DD-RSH-CAM predicts that the point defect Ag(Zn) in ordered Mg₀.₅Zn₀.₅Se in P4̄m2, #115 (ordered alloy) has a distance between Ag and its nearest neighbor Se in the -1 charge state of 2.62 angstrom and an off-center displacement of Ag (charge state -1) of 0.02 angstrom.